OsGaTl (space group I4mm, #107); r²SCAN+rVV10; D(E) averaged from about 0.2 eV below to about 0.2 eV above EF: 0.193 states/eV per atom; ⟨vF⟩: 4.967 10⁵ m/s
AgIn2NiBiSb (space group C2, #5), at 8 GPa; r2SCAN; D(E) averaged from about 0.2 eV below to about 0.2 eV above EF: 0.422 states/eV per atom
NbV2N (space group C2/m, #12); r²SCAN+SOC; D(E) averaged from about 0.2 eV below to about 0.2 eV above EF: 0.544 states/eV per atom; ⟨vF⟩: 3.339 10⁵ m/s
CaCu2Al (space group P63/mmc), on the lattice of BaCu2Al; PBEsol; D(E) averaged from about 0.2 eV below to about 0.2 eV above EF: 0.472 states/eV per atom